Simulation summary

formula, symmetry, case, functional, remark, result
"In-Ga-Zn oxide (amorphous, 4:2:3 metal atomic ratio)", -, "In atom (bonded to 5 O; 3.23 Å from the defect) at an O vacancy holding one H (charge +1; as H on metal; the missing O was bonded to 1 In, 1 Ga and 1 Zn; nearest metals Ga at 1.8 Å, In at 2.1 Å, Zn at 2.4 Å, In at 3.2 Å and Zn at 3.3 Å)", HSE06 on r2SCAN geometries, "such values missed their lab check, which had only other elements; a learned potential made the glass; the sign means little, as η is near 1", ¹¹⁵In nuclear quadrupole coupling constant (C_Q) -144 MHz
interstitial H in the subsurface of Al/Ir-terminated IrAl(110), -, "H coverage 9.8 atoms/nm² (5 per cell), most weakly bound atom at its most stable subsurface site within 2.15 Å of the surface, the rest staying adsorbed", BEEF-vdW on rescaled rev-vdW-DF2 geometries, the same calculation in rev-vdW-DF2 missed its lab check on pure metals, energy relative to the adsorbed state H* 1.29 eV
COS on fluorinated α-Al2O3(0001) with 15.3 bridging F/nm², -, "not dissociated, surface concentration 0.73E14 cm-2", HSE06-D3//r2SCAN+rVV10, not checked against measurements, binding energy to the surface (negative if bound) -0.25 eV
iridium, #225, "randomly distributed C interstitials, 5.8 defects per 100 lattice sites, static lattice, directionally averaged", r2SCAN + Kubo-Greenwood on PBEsol geometries, "not checked against measurements; spin-orbit coupling, which is left out, would probably raise it", electrical resistivity in the T → 0 limit 11.8 μΩ-cm; ratio of residual resistivity ρ0 to defect content 2.0 μΩ cm per % of sites
beta-silicon nitride, -, "N on the Si site (N(Si)), total magnetization (μB): 1 for q = 0, 0 for q = -1, metastable minimum for q = 0", r2SCAN + one-dimensional multiphonon theory with HSE06 coupling, "from an extrapolated curve; other routes probably dominate; such values missed their lab check badly, and real capture can be far faster", hole capture cross section by direct multiphonon emission at 300 K for the defect in charge state -1 3.5e-14 cm²
V_O at the 180° (010) DW in polar o-phase HfO2 (Pca2_1), -, "defect of charge +2 at the 3-coordinated O site (0.25, 0.75, 0.25) in paraelectric parent coordinates, one per 53 Å² of wall, tetragonal pattern unreversed, polar layers unshifted, oxygen staying within its cation tetrahedron as the wall advances", PBEsol on r2SCAN+rVV10 geometries, "not checked against measurements; the wall slides freely from some places; uncorrected for its images' field, which can attract the wall", "overall DW propagation barrier across the defect site (easier direction) 0.760 eV; overall activation energy for the domain wall to cross the defect, harder direction 0.780 eV"
gas-phase protolysis Rh(C2H4)2Cp + HCl → Rh(C2H4)2Cl + CpH, -, -, transition-state theory with Eckart tunneling on ωB97M-V//ωB97X-D3(BJ), this method missed its lab check on rates; a lower saddle may exist, common logarithm of the high-pressure limiting rate coefficient in cm³ molecule⁻¹ s⁻¹ at 100 °C -28.4; common logarithm of the high-pressure limiting rate coefficient in cm³ molecule⁻¹ s⁻¹ at 200 °C -25.2; common logarithm of the high-pressure limiting rate coefficient in cm³ molecule⁻¹ s⁻¹ at 300 °C -23.2; common logarithm of the high-pressure limiting rate coefficient in cm³ molecule⁻¹ s⁻¹ at 400 °C -21.7
decomposition of surface-bound CH3CH2CH3 to surface-bound CH3CH2CH2 and hydrogen adatom on Mo(110), -, -, optB88-vdW//rev-vdW-DF2, the same calculation in rev-vdW-DF2 missed its lab check, Ea from the adsorbed reactant 0.85 eV; ETS − E(gas-phase reactant) 0.41 eV